Calculated properties

Within PBEsol, a (111) film of Sc3Al (about 10 Å thick, with Ni for the outermost Sc) is found to have an electron work function of 4.3 eV. a Co1 Ni2 Si6(110) slab (space group Immm) (6.2 Å film) was studied in LDA, where its electron work function equals 5.0 eV. Within r2SCAN, the (10-10) surface of TiWGe (space group P-62m) (6.1 Å film) is found to have an electron work function of 4.3 eV. Within rev-vdW-DF2, a (10-10) film of Ta2C (about 11 Å thick, with Mo for the outermost Ta) is found to have an electron work function of 3.9 eV. Within optB86b-vdW, a (001)-oriented slab of Fe1 Mo2 (about 13 Å thick ({110} on the underlying cubic axes), with Re for the outermost Mo) is found to have an electron work function of 5.5 eV. Within PBE, a (010)-oriented slab of Ga1 Li2 (about 9 Å thick, with Cd for the outermost Li) is found to have an electron work function of 4.1 eV. A two-dimensional structure of Cu1 O2 Sn1 (space group P4mm) (1 layer) was studied in PBE+D3(BJ) (remark: doubtful: the k-mesh, or the interpolation on it, may be too coarse), where its electron work function equals 5.1 eV. Within PBEsol, a C3 Si2(001) slab (space group C2/m) (4.2 Å film) is found to have an electron work function of 5.1 eV. Within r2SCAN, the (10-10) surface of MnPdGe (space group P-62m) (16.3 Å film) is found to have an electron work function of 4.5 eV. Within PBEsol, a Ge1 Mo1 Si1(100) slab (space group I4mm) (4.9 Å film) is found to have an electron work function of 4.8 eV. A (100) film of Al2Cd (about 9 Å thick ({110} on the underlying cubic axes), with Sn for the outermost Cd) was studied in PBE, where its electron work function equals 3.9 eV. a rock-salt HfN(001) slab (space group Fm3̄m) (4.5 Å film) was studied in r2SCAN, where its electron work function equals 2.9 eV. As measured, HfN (Fm-3m) has a work function of 3.7 eV. The (001) surface of Ni3Sn2Bi2 (space group C2/m) (15.6 Å film) was studied in PBEsol, where its electron work function equals 4.2 eV. a Si4 Ti1 V1(010) slab (space group Amm2) (6.9 Å film) was studied in PBEsol, where its electron work function equals 4.6 eV. The (100) surface of LiCuO (space group I4/mmm) (8.5 Å film) was studied in PBEsol, where its electron work function equals 5.4 eV. Within PBE, a Co1 Ir1 Si4(101) slab (space group P4/mmm) (6.4 Å film) is found to have an electron work function of 5.0 eV. Within PBEsol, a Be2 Mn1(101̄0) slab (space group P6₃/mmc) (10.7 Å film) (remark: doubtful) is found to have an electron work function of 4.8 eV. Within r²SCAN+D3(BJ), a (100) film of NaAlSi (about 8 Å thick, with Zn for the outermost Al) is found to have an electron work function of 3.9 eV. The (110) surface of BaGe5 (space group Imma) (8.4 Å film) was studied in PBEsol, where its electron work function equals 4.0 eV. a rock-salt ScSe(001) slab (10.8 Å film) was studied in PBEsol, where its electron work function equals 3.3 eV. The (001) surface of rock-salt VC (space group Fm-3m) (16.6 Å film) was studied in PBE, where its electron work function equals 4.2 eV. As measured, VC (Fm-3m) has a work function of 3.85 eV (298 K). Within PBE, a Co1 Mn1 Pd2(110) slab (space group Pmmm) (8.9 Å film) is found to have an electron work function of 4.7 eV. a P1 Ta1(110) slab (space group I4₁md) (4.7 Å film) was studied in PBE, where its electron work function equals 4.6 eV. a WC-type NbN(112̄0) slab (4.4 Å film) was studied in r2SCAN, where its electron work function equals 3.8 eV. When NbN (phase not stated) is measured, the work function is 3.92 eV. Within r2SCAN, a 3C-Ag(001) slab (6.2 Å film) is found to have an electron work function of 4.3 eV. When the (001) surface of Ag (Fm-3m) is measured, the work function is 4.64 eV (fcc, single crystal, (001) face). Within r2SCAN, a Co1 Mn1(112̄0) slab (space group P6̄m2) (6.1 Å film) (remark: doubtful) is found to have an electron work function of 4.2 eV. The (010) surface of marcasite FeTe2 (space group Pnnm) (12.3 Å film) was studied in PBEsol (remark: doubtful), where its electron work function equals 4.8 eV. an orthorhombic PtSi(010) slab (space group Pnma) (7.3 Å film) was studied in r²SCAN+rVV10, where its electron work function equals 5.0 eV. When PtSi (Pnma) is measured, the work function is 4.97 eV. Within optB88-vdW, a Ge1 Si1 W1(100) slab (space group I4mm) (8.1 Å film) is found to have an electron work function of 4.9 eV. Within PW91, the (010) surface of In4Sn (space group C2/m) (7.1 Å film) is found to have an electron work function of 4.0 eV. Within r2SCAN, a B27 FeB(010) slab (8.8 Å film) (remark: doubtful) is found to have an electron work function of 4.8 eV. When FeB (Pnma) is measured, the work function is 3.6 eV. The (100) surface of Sb2Te3 (space group Immm) (8.6 Å film) was studied in r2SCAN (remark: doubtful: the cells may differ in a second way, such as a distortion that only some of them made, so their differences needn't come from the stated change), where its electron work function equals 4.5 eV. Experimentally, Sb2Te3 (R-3m) has a work function of 4.45 eV.